Simulation summary

monoclinic Bi5In2Ni3 (No. 11) / r2SCAN+rVV10 / net moment: 0.00 μB per atom
hexagonal MoN2Zn (No. 187) / r²SCAN / energy of formation: -0.35 eV per atom
BeThN2 (I-42d) / r²SCAN / volume: 12.0 Å³ per atom
orthorhombic GeNa2S3 (No. 36) / HSE06 / computed least direct gap: 3.64 eV
monoclinic AsCuO3 (No. 12) / HSE06 / computed least direct gap: 1.27 eV
rhombohedral AuF2Na(01-12) (No. 166) / r²SCAN / ionization potential: 5.28 eV
monoclinic Li3MnO6Si (No. 11) / HSE06 / energy of formation: -2.02 eV per atom
tetragonal NiO6SiY2 (No. 142) / r2SCAN+U / largest atomic moment: 1.69 μB / magnetisation: 0.00 T / lead of parallel spins over the best other order: -2 meV per magnetic atom
monoclinic GaS3Sr (No. 5) / r²SCAN / volume: 23.9 Å³ per atom
cubic BOs8Si3Zr4 (No. 221) / r²SCAN / shear modulus: 76 GPa / Young's modulus: 208 GPa
hexagonal AlC5Fe2Ti4 (No. 194), double counting: fixed, bands: r2scan, kelvin: 600 / r2SCAN+DMFT at 600 K with a fixed double counting / magnetic ions' share of the states at the poorer edge of the gap by DMFT, taken as 0 if there is no gap or a wide band sets it: 0.00 %
Cu4ZrO4 (P-1) / r²SCAN / volume: 13.0 Å³ per atom
Sr3GaO2 (P-6m2) / r²SCAN / volume: 21.4 Å³ per atom
orthorhombic CaHf2O6Sr (No. 31) / r²SCAN / density: 7.31 g/cm³ / energy above competing phases: 9 meV/atom / cohesive energy: 7.01 eV/atom
cubic NbSn(201) (No. 198) / r²SCAN / work function: 4.29 eV
TaTcO4 (I41md) / HSE06 / computed least direct gap: 2.05 eV / density: 8.39 g/cm³ / energy above competing phases: 27 meV/atom
cubic CoMo3 (No. 223), double counting: fixed, bands: r2scan, kelvin: 600 / r2SCAN+DMFT at 600 K with a fixed double counting, paramagnetic / paramagnet's gap by DMFT: 0.0 eV / mass enhancement by DMFT: 1.38 / electronic heat capacity coefficient γ by DMFT, per formula unit: 19.2 mJ/(mol K²) / paramagnet's largest lasting local moment along one axis by DMFT: 0.46 μB / largest instantaneous local moment along one axis by DMFT: 1.75 μB
CsCl-type rubidium bromide, no spin / r²SCAN / density: 3.90 g/cm³ / cohesive energy: 3.01 eV/atom [measured: RbBr (Fm-3m): density = 3.351 g/cm³ (single crystal, 298 K), cohesive energy = 584 kJ/mol (heats of formation)]
orthorhombic FeHfMnN3 (No. 36) / r²SCAN / density: 7.67 g/cm³ / energy above competing phases: 107 meV/atom / cohesive energy: 5.62 eV/atom
Zn5O4 (Pc) / r²SCAN / net moment: 0.00 μB per atom
MnIrAs (F-43m) / r²SCAN / density: 10.72 g/cm³ / cohesive energy: 4.75 eV/atom / states at Fermi level: 0.419 per eV per atom
monoclinic NiO4Se2Ta2 (No. 14) / r2SCAN+rVV10 / energy of formation: -2.10 eV per atom
tetragonal manganese molybdate(100) (No. 109) / r²SCAN / surface energy: 0.41 J/m²
KCuS (P63/mmc) / AMSET (on r2SCAN's bands) / mobility of electrons in the cell: 147.1 cm²/(V s) / mobility of holes in the cell: 29.3 cm²/(V s)
monoclinic F13H4Mo2N (No. 5) / HSE06 / computed band gap: 5.01 eV
monoclinic cupric oxide (No. 15) / r2SCAN+U / energy above competing phases: 46 meV/atom
Zn2InSbN4 (I-4) / r²SCAN / bulk modulus: 148 GPa
monoclinic Ba3Mo2Nb2O12 (No. 15), double counting: following, bands: r2scan, kelvin: 600 / r2SCAN+DMFT at 600 K, paramagnetic / paramagnet's gap by DMFT: 0.0 eV / paramagnet's largest lasting local moment along one axis by DMFT: 0.91 μB / largest instantaneous local moment along one axis by DMFT: 1.85 μB
ScMnNi4 (F-43m), (211) surface / r²SCAN / surface energy: 2.18 J/m²
copper metaborate CuB2O4, double counting: following, bands: r2scan, kelvin: 600 / r2SCAN+DMFT at 600 K, paramagnetic / gap of the paramagnet by DMFT: 3.6 eV / paramagnet's largest lasting local moment along one axis by DMFT: 0.90 μB / largest instantaneous local moment along one axis by DMFT: 0.95 μB [measured: CuB2O4 (I-42d): optical gap = 3.8 eV (onset of charge-transfer absorption; weaker crystal-field absorption at 1.35-2.5 eV)]
tetragonal CCrHfTi (No. 99), double counting: fixed, bands: pbesol, kelvin: 600 / PBEsol+DMFT at 600 K with a fixed double counting, paramagnetic / paramagnet's gap by DMFT: 0.0 eV / paramagnet's largest lasting local moment along one axis by DMFT: 2.68 μB / largest instantaneous local moment along one axis by DMFT: 3.15 μB
monoclinic MoRb4S5 (No. 4), start: HSE06 / G0W0 from HSE06 / least direct gap by G0W0 from HSE06: 1.98 eV / excess of the least direct gap over the band gap by G0W0 from HSE06: 0.08 eV